Computed values

| crystal | space group | system | method | remark | result |
|---|---|---|---|---|---|
| aluminum–germanium neutral-atom pair in isolation | - | lowest electronic state found, spin-unrestricted | scalar-relativistic r2SCAN | - | expectation value of S² (0.2 Å apart) 3.75; expectation value of S² (0.25 Å apart) 0.75; expectation value of S² (0.3 Å apart) 0.75; expectation value of S² (0.35 Å apart) 0.75; expectation value of S² (0.4 Å apart) 0.75; expectation value of S² (0.45 Å apart) 0.76 |
| gas-phase reaction Hf(NCO)(OMe)3 → Hf(OMe)3 + NCO | - | - | a collision-limit estimate on ωB97M-V//PBE0-D3(BJ) | not checked against measurements | log10 of an upper bound on the high-pressure rate constant in s⁻¹ (200 °C) -37.5; log10 of an upper bound on the high-pressure rate constant in s⁻¹ (300 °C) -27.3; log10 of an upper bound on the high-pressure rate constant in s⁻¹ (400 °C) -20.2 |
| Cr3Si-type trimolybdenum silicide | - | - | PBEsol + Boltzmann transport | the same calculation in r2SCAN missed its lab check | phonon-limited resistivity at 295 K 12.5 μΩ cm; phonon-limited resistivity at 373 K 16.4 μΩ cm; phonon-limited resistivity at 673 K 31.1 μΩ cm |
| *HCO → *CH + *O on CHC*-precovered Rh(111), 4.0 CHC* nm⁻² | - | 1.01 nm² cell | harmonic transition-state theory on r2SCAN+rVV10//rev-vdW-DF2 | the same calculation in rev-vdW-DF2 missed its lab check on clean surfaces' barriers; the surface itself rearranges; the layer rearranges into a lower form than its reference; counts from the reactant's rearranged layer; the slab's lower magnetic state isn't used | log10 of the forward rate constant in s⁻¹ (200 °C) -4.3; log10 of the forward rate constant in s⁻¹ (300 °C) -1.2; log10 of the forward rate constant in s⁻¹ (400 °C) 0.9 |
| AlN(10-10) with every surface Al capped by one NH2 and every surface N by one H | - | reaction N-AlMe2* + N → N-AlMe(CH2)* + NH (hydrogen abstraction by a radical; following N-H* + AlMe3 → N-AlMe2* + CH4; the grafted Al is bonded to one N and one NH2 of the surface), 0.93 nm² cell | RPBE//r2SCAN+rVV10 | not checked against measurements | activation barrier (from the adsorbed state) 0.61 eV; transition-state energy (relative to the separated reactants) 0.63 eV; reverse barrier (from the adsorbed products) 0.11 eV; overall barrier (largest rise from any state to a later one, desorption included) 0.63 eV |
| AlN:Zn,Si (16.7 and 16.7 cat%, respectively), layered hexagonal structure with the layers fixed flat | - | stress-free, one quasi-random Al32Zn8Si8N48 cell | HSE06 on r2SCAN+rVV10 geometries | this method missed its lab check | theoretical band gap (counting any defect levels) 3.52 eV |
| In-Ga-Zn oxide (amorphous, 2:2:1 metal atomic ratio) | - | O atom (bonded to 4 In; 2.81 Å from the defect) at interstitial H (charge +1; as a hydroxyl; nearest metals In at 2.6 Å, Ga at 2.6 Å, In at 2.7 Å, Ga at 2.7 Å and Ga at 3.0 Å) | DFT (r2SCAN) | not checked against measurements; a learned potential made the glass; without the cell's charged background, about 0.2 eV higher per unit of positive charge; with the core hole its sign may differ | initial-state O 1s binding-energy shift (relative to its element's mean in the defect-free film) 0.30 eV; initial-state O 1s binding-energy shift (relative to the same atom without the defect) 0.16 eV |
| gas-phase dissociation InMe2Ph⁺ → InMe2⁺ + Ph | - | - | ωB97M-V//ωB97X-D3(BJ) | not checked against measurements | dissociation energy at 0 K 0.96 eV |
| tetragonal (P42/nmc) HfO2 with uncompensated O vacancies on 3.12% of the O sites | - | stress-free, Hf32O62 cell | DFT (LDA) | not checked against measurements | mean optical permittivity 5.68 |
| the reaction SiH2OC(CH3)(CHC(CH3)(O))* → SiHOC(CH3)(CHC(CH3)(O))* + H* on Ru(0001) | - | - | optB88-vdW//rev-vdW-DF2 | the same calculation in rev-vdW-DF2 missed its lab check | activation barrier from the adsorbed reactant 0.04 eV |
| aqueous cleavage of the Si-Cl bond of Si(OSiH3)2(OH)-Cl (a cluster model of SiO2 with leftover Cl) by HF | - | 3 further explicit waters, etchant at 1 mol/L, associative path | PBE0-D3(BJ)/SMD//B3LYP-D4 | this method missed its lab check; the change with temperature is unreliable | log10 of the Eyring rate per bond in s⁻¹ (80 °C, 1 mol/L of etchant) 4.0 |
| monoclinic ScAl7N8 | Cm | substitutional La on the Al site (LaAl), an ordered alloy, on the 2a site with 4 N neighbours at a mean 1.91 Å | DD-RSH-CAM | - | emission width at 300 K (electron capture at charge +1) 0.59 eV |